{"compound": "InGa3P3As", "space_group": "No. 160", "system": "biaxial ε∥ = -0.5%, (0001) plane", "method": "HSE06", "remark": "without LO-TO splitting", "highest optical phonon frequency at Γ [1/cm]": 376}
{"compound": "rhombohedral Sb2Te3", "system": "+2.4% [11-20]/[0001] shear strain", "method": "HSE06+D3(BJ)", "calculated band gap [eV]": 0.17, "experimental value": "unstrained Sb2Te3 (rhombohedral, R-3m): band gap = 0.3 eV"}
{"compound": "Al2In", "space_group": "No. 12", "method": "PBEsol", "calculated band gap [eV]": 0.00}
{"compound": "Hg4S2SeTe", "space_group": "No. 8", "system": "in the unit cell of Cd4S2SeTe", "method": "PBEsol", "lowest optical phonon frequency at Γ (imaginary shown as negative) [1/cm]": 11.39}